{"formula": "GaAlP2", "sg": "P3m1", "case": "(11-20) surface, 5.8 Å film", "xc": "DFT-PBE", "electron affinity (EA) [eV]": 4.56}
{"formula": "Li3AgCl3Br(100) slab", "sg": "#107", "case": "7.8 Å thick film", "xc": "DFT-PBEsol", "electron affinity (EA) [eV]": 3.07}
{"formula": "LiNbS3 (lithium niobium sulfide)", "sg": "#148", "case": "(11-20) slab, 6.1 Å thick film", "xc": "DFT-PBEsol", "electron affinity (EA) [eV]": 5.50}
{"formula": "InBeN", "sg": "Cmce", "case": "(001) surface, 7.5 Å film", "xc": "DFT-PBEsol", "electron affinity (EA) [eV]": 4.33}